First-principles data

| Crystal | Space group | Case | Method | Remark | Result |
|---|---|---|---|---|---|
| Cu2InAlO4 | P2/m | - | DFT (LDA) | without LO-TO splitting | highest optical phonon frequency at Γ 728 cm⁻¹ |
| CoFe2 | P-3m1 | - | SevenNet-l3i5 (machine-learned potential) | - | V/N 11.7 Å³/atom |
| Zn2MgSe3 | Pmn2_1 | - | DFT-PBEsol | without LO-TO splitting | highest optical phonon frequency at Γ 304 cm⁻¹ |
| CoTa8Si3 | P422 | - | DFT-PBEsol | - | V/N 15.7 Å³/atom |
| Ba2AlBiO6 | Fm-3m | - | DFT-r2SCAN | doubtful: the gap is so narrow that the bands may be inverted | electron effective mass 0.13 mₑ |
| HfSnO4 | Cmmm | - | DFT-PBEsol | doubtful: the pseudopotential, basis or grid may have caused an error | E_f -2.70 eV per atom |
| V3WSi2 | Fmm2 | on the lattice of Ta3WSi2 | DFT-r2SCAN | - | mean density of states in a window of roughly ±0.2 eV centred on EF 1.021 states/eV per atom; Drude plasma energy ħω_p averaged over directions 2.909 eV; ρ0λ averaged over transport directions 14.15 10⁻¹⁶ Ω m² |
| W2N | P6_3/mmc | +4.5% biaxial strain in the (10-10) plane | PET-MAD-S 1.6 (machine-learned potential) | - | elastic strain energy 75.10 meV per atom; average in-plane normal stress (+ tensile, − compressive) 21.23 GPa |